DFT results

With r2SCAN, we obtain for ScTaCoRu [P4mm] a permittivity at 633 nm (ε1) of 12 and a permittivity at 633 nm (ε2) of 20.
Calculations on LaSc4Zn5 [P4/mmm] with r2SCAN yield a permittivity at 633 nm (ε1) of 0.84 and a permittivity at 633 nm (ε2) of 18.
With r2SCAN, we obtain for VCo5 [Cmmm] a permittivity at 633 nm (ε1) of -0.24 and a permittivity at 633 nm (ε2) of 31.
With r2SCAN, we obtain for Mg3Au2Zn9 [Immm] a permittivity at 633 nm (ε1) of -21 and a permittivity at 633 nm (ε2) of 22.
With r2SCAN, we obtain for Sc2Ni2Rh4P [I4/mmm] a permittivity at 633 nm (ε1) of -1.9 and a permittivity at 633 nm (ε2) of 29.
Calculations on SmRu2 [P63/mmc] with r2SCAN yield a permittivity at 633 nm (ε1) of -6.3 and a permittivity at 633 nm (ε2) of 38.
With r2SCAN, we obtain for ScMgCu4Zn2 [P4/mmm] a permittivity at 633 nm (ε1) of -10 and a permittivity at 633 nm (ε2) of 11.
With r2SCAN, we obtain for Ti2Rh3Ge [Cmmm] a permittivity at 633 nm (ε1) of 12 and a permittivity at 633 nm (ε2) of 24.
With r2SCAN, we obtain for YNi2Ge2 [I4/mmm] a permittivity at 633 nm (ε1) of 0.30 and a permittivity at 633 nm (ε2) of 9.6.
With r2SCAN, we obtain for HfTiGa2 [P4/mmm] a permittivity at 633 nm (ε1) of 2.0 and a permittivity at 633 nm (ε2) of 17.
With r2SCAN, we obtain for Ba2Pd5Ge4 [Fmmm] a permittivity at 633 nm (ε1) of -0.56 and a permittivity at 633 nm (ε2) of 9.5.
Calculations on Ca3Ni4Ge4 [I-43m] with r2SCAN yield a permittivity at 633 nm (ε1) of -2.0 and a permittivity at 633 nm (ε2) of 18.
Calculations on Nb2RhZn [Pmmm] with r2SCAN yield a permittivity at 633 nm (ε1) of -5.5 and a permittivity at 633 nm (ε2) of 26.
Calculations on La2YScSb4 [P2/m] with r2SCAN+rVV10 yield a permittivity at 633 nm (ε1) of 8.7 and a permittivity at 633 nm (ε2) of 12.
Calculations on Y8SiP3Se4 [R-3m] with r2SCAN yield a permittivity at 633 nm (ε1) of 4.7 and a permittivity at 633 nm (ε2) of 5.5.
With r2SCAN, we obtain for Hf4O [Cmce] a permittivity at 633 nm (ε1) of 6.4 and a permittivity at 633 nm (ε2) of 22.
Calculations on YZnAl [P63/mmc] with r2SCAN yield a permittivity at 633 nm (ε1) of -3.5 and a permittivity at 633 nm (ε2) of 11.
With r2SCAN, we obtain for FeNiGa [P3m1] a permittivity at 633 nm (ε1) of -2.0 and a permittivity at 633 nm (ε2) of 17.
Calculations on Ti3TaC2 [R-3m] with r2SCAN yield a permittivity at 633 nm (ε1) of 0.15 and a permittivity at 633 nm (ε2) of 18.
With r2SCAN+rVV10, we obtain for Ba4Pd2Bi5 [P2/m] a permittivity at 633 nm (ε1) of 1.9 and a permittivity at 633 nm (ε2) of 11.
With r2SCAN, we obtain for Ta4Nb2Mo [P-1] a permittivity at 633 nm (ε1) of -2.2 and a permittivity at 633 nm (ε2) of 17.
With r2SCAN, we obtain for Pd4Cu3Si [I4/mmm] a permittivity at 633 nm (ε1) of -8.9 and a permittivity at 633 nm (ε2) of 18.
Calculations on MnSe2 [Cmce] with r2SCAN+rVV10 yield a permittivity at 633 nm (ε1) of 5.0 and a permittivity at 633 nm (ε2) of 14.
With r2SCAN, we obtain for AgAuAl [P-6m2] a permittivity at 633 nm (ε1) of -11 and a permittivity at 633 nm (ε2) of 29.